DFT results

NaLi2H3 in No. 164, [11-20] axis strained by +2%, remaining dimensions unchanged by PBEsol => lowest Γ-point phonon frequency excluding acoustic modes (imaginary reported as negative) 154.5 cm⁻¹, mean electronic dielectric constant ε_∞ 3.904
tantalum(III) nitride in No. 194, under biaxial strain of -4.5% in the (0001) plane by PET-OMat-S (machine-learned potential) => lowest Γ-point phonon frequency excluding acoustic modes (imaginary reported as negative) 132.7 cm⁻¹
L10 PtPd in P4/mmm, -1.5% biaxial strain in the (001) plane, other dimensions held by EAM (force field) => lowest Γ-point phonon frequency excluding acoustic modes (imaginary reported as negative) 130.9 cm⁻¹
Hf2SiGeO8 in No. 47 by MACE-MPA-0 (machine-learned potential) => lowest Γ-point phonon frequency excluding acoustic modes (imaginary reported as negative) -76.75 cm⁻¹
SrMg2CO in No. 156, under biaxial strain of -2.4% in the (10-10) plane by PBEsol => lowest Γ-point phonon frequency excluding acoustic modes (imaginary reported as negative) 132.3 cm⁻¹
CaAl2Si2 in No. 164, under biaxial strain of +3% in the (0001) plane by PBEsol => lowest Γ-point phonon frequency excluding acoustic modes (imaginary reported as negative) 108.9 cm⁻¹
Sr2TiMoO6 in No. 123 by MACE-MPA-0 (machine-learned potential) => lowest Γ-point phonon frequency excluding acoustic modes (imaginary reported as negative) -75.18 cm⁻¹
Al3As2Sb in No. 119 by MACE-MPA-0 (machine-learned potential) => lowest Γ-point phonon frequency excluding acoustic modes (imaginary reported as negative) 76.78 cm⁻¹
tellurium-I by PBE+D3(BJ) => lowest Γ-point phonon frequency excluding acoustic modes (imaginary reported as negative) 80.40 cm⁻¹
InGaSb2 in P3m1 by PBEsol => lowest Γ-point phonon frequency excluding acoustic modes (imaginary reported as negative) 30.63 cm⁻¹
MoSeTe in No. 164, under biaxial strain of +2% in the (0001) plane by PET-OMAD-S+D3(BJ) (machine-learned potential) => lowest Γ-point phonon frequency excluding acoustic modes (imaginary reported as negative) 34.77 cm⁻¹
GaSb2 in No. 205 by MACE-MPA-0 (machine-learned potential) => lowest Γ-point phonon frequency excluding acoustic modes (imaginary reported as negative) 23.55 cm⁻¹
ordered Mg0.5Cd0.5Te in No. 156 by LDA => lowest Γ-point phonon frequency excluding acoustic modes (imaginary reported as negative) 26.55 cm⁻¹
rock-salt lead monoselenide in No. 225, under biaxial strain of -0.8% in the (001) plane by r2SCAN => lowest Γ-point phonon frequency excluding acoustic modes (imaginary reported as negative) 29.86 cm⁻¹
ZrSiTe in P4/nmm, -3% uniaxial strain along [110] by PBE+D3(BJ) => lowest Γ-point phonon frequency excluding acoustic modes (imaginary reported as negative) 84.84 cm⁻¹
GaAl2As2Sb in No. 156 by LDA => lowest Γ-point phonon frequency excluding acoustic modes (imaginary reported as negative) 48.05 cm⁻¹
CO2 in P6222 by PET-MAD-S 1.6+D3(BJ) (machine-learned potential) => lowest Γ-point phonon frequency excluding acoustic modes (imaginary reported as negative) -258.9 cm⁻¹
SrCuOS in No. 63 by PBEsol => lowest Γ-point phonon frequency excluding acoustic modes (imaginary reported as negative) 50.37 cm⁻¹
Ta4C3Si in No. 194 by r2SCAN => lowest Γ-point phonon frequency excluding acoustic modes (imaginary reported as negative) 53.65 cm⁻¹
RbFePBr in No. 9 by PBE (remark: doubtful) => lowest Γ-point phonon frequency excluding acoustic modes (imaginary reported as negative) 41.81 cm⁻¹
HfSSe in P3m1 by PBE+D3(BJ) => lowest Γ-point phonon frequency excluding acoustic modes (imaginary reported as negative) 107.1 cm⁻¹, mean electronic dielectric constant ε_∞ 11.08 [experimental value: HfSSe (CdI2 type, P-3m1): electronic permittivity 9.8 (in the basal plane, 298 K, infrared reflectance)]
RuGe in No. 221, uniaxially strained by +2.4% along [001] by PET-OMat-S (machine-learned potential) => lowest Γ-point phonon frequency excluding acoustic modes (imaginary reported as negative) 148.0 cm⁻¹
ordered Hg0.5Zn0.5Se in No. 156, uniaxially strained by +2% along [0001] by Stillinger-Weber (force field) => lowest Γ-point phonon frequency excluding acoustic modes (imaginary reported as negative) 59.22 cm⁻¹
In2AlP2Sb in No. 119, using the In2AlAs2Sb cell parameters by PET-MAD-S 1.6 (machine-learned potential) => lowest Γ-point phonon frequency excluding acoustic modes (imaginary reported as negative) 54.01 cm⁻¹